Simulation summary

Ta2Fe4AlSi in P4/mmm was studied in DFT (r2SCAN), where its total magnetic moment per atom equals 0.00 μB/atom. Within DFT (r2SCAN), Ca3RuCu2 in Cmcm is found to have a total magnetic moment per atom of 0.00 μB/atom. La2MgIn in F-43m was studied in DFT (r2SCAN), where its total magnetic moment per atom equals 0.00 μB/atom. TcMn2B in Cmcm was studied in DFT (r2SCAN), where its total magnetic moment per atom equals 0.00 μB/atom.